Calculations on NaGaSn2Cl6 (R3) with hybrid DFT (HSE06) yield a calculated least direct gap of 4.19 eV, a calculated band gap with spin-orbit coupling of 3.94 eV and a calculated least direct gap with spin-orbit coupling of 4.15 eV.
Calculations on GaMoO4 (I4_1md) with GW (G₀W₀@r2SCAN) yield a calculated least direct gap of 2.10 eV, a calculated band gap with spin-orbit coupling of 1.88 eV, a quasiparticle weight at valence top of 0.73 and a quasiparticle weight at conduction bottom of 0.74.